formula	method	remark	result
glassy IGTO (In:Sn:Ga = 45:32:23)	r²SCAN	a learned potential made the glass	total dielectric constant (electronic + ionic) 14.1
glassy Ge–Te–Se (33 at.% Ge, 30 at.% Te and 37 at.% Se)	r2SCAN+rVV10	a learned potential made the glass	mass density (ρ) 4.828 g/cm3; E-modulus 19.8 GPa; mean coordination number (MCN) 2.67; average bond length d_avg 2.505 Å; energy of formation -0.0859 eV/atom